Simulation summary

When Ni12SiB5 (Immm) is calculated with DFT (r2SCAN), the orbital-resolved DOS at EF for Ni 3d (eV⁻¹ per Ni atom) is 0.55, the orbital-resolved DOS at EF for Si 3p (eV⁻¹ per Si atom) is 0.43 and the orbital-resolved DOS at EF for B 2p (eV⁻¹ per B atom) is 0.24.
We ran DFT (r2SCAN) on Au3Pt5 (Cmmm, orthorhombic) and found that its absorption cross section per particle volume (C_abs/V) for a small sphere immersed in water, 400 to 700 nm is 17 μm²/μm³ and its absorption cross section per particle volume (C_abs/V) for a small sphere immersed in water, 700 to 1350 nm is 3.0 μm²/μm³.
When Mn4RuV (C2, monoclinic) is calculated with DFT (r2SCAN), the formation energy per atom is 0.08 eV atom⁻¹.
When IrNb12Sn3 (Pmmm, orthorhombic) is calculated with DFT (r2SCAN), the formation energy per atom is -0.28 eV atom⁻¹.
When As2Ba2Cu (C2/m, monoclinic) is calculated with r2SCAN+rVV10, the elastic stiffness C46 is 4.2 GPa.
When Ag2Cd3Cl8 (C2/m) is calculated with r2SCAN+rVV10, the valence-band separation Ev1 − Ev2 is 0.00 eV.
When Ce3MnRb4S8 (R-3m, rhombohedral) is calculated with r2SCAN+rVV10, the Mn–S nearest-neighbor distance is 2.74 Å, the Ce–S nearest-neighbor distance is 2.81 Å and the Rb–S nearest-neighbor distance is 3.29 Å.
When CsCuZn2Cl6 (C2/c) is calculated with r2SCAN+SOC, the valence-band spin splitting Δv is 0.00 meV, the spin-splitting coefficient αVB is 0.00 eV Å, the CB spin splitting is 0.00 meV and the spin-splitting coefficient αCB is 0.00 eV Å.
We ran DFT (r2SCAN) on Ag2US3 (C2/m) and found that its Ag–S nearest-neighbor distance is 2.39 Å and its U–S nearest-neighbor distance is 2.65 Å.
When Ni4PdV5 (P4/mmm, tetragonal) is calculated with DFT (r2SCAN), the DOS(EF) is 0.81 per eV per atom.
We ran r2SCAN+rVV10 on IrLa6Rh2Te3 (C2/m, monoclinic) and found that its real dielectric function ε1(633 nm) is 13 and its imaginary part of the dielectric function at 633 nm is 7.1.
When Cl5CsLaLi (C2/c, monoclinic) is calculated with r2SCAN+rVV10, the valence-band separation Ev1 − Ev2 is 0.00 eV.
When Ge2P4Sr3 (P2_1/c, monoclinic) is calculated with hybrid DFT (HSE06), the calculated lowest direct bandgap is 1.56 eV and the calculated SOC-corrected band gap is 1.50 eV.
We ran DFT (r2SCAN) on Mg4Pt15V (P4/mmm, tetragonal) and found that its mean Mg Bader volume is 4.9 Å3, its mean V Bader volume is 8.9 Å3 and its mean Pt Bader volume is 18.2 Å3.
When Ca2MnRh2 (Immm, orthorhombic) is calculated with DFT (r2SCAN), the Mn–Rh nearest-neighbor distance is 2.54 Å and the Ca–Rh nearest-neighbor distance is 3.03 Å.
When AlSe3Y6 (P2_1/m, monoclinic) is calculated with r2SCAN+rVV10, the volume is 26.4 Å³ per atom.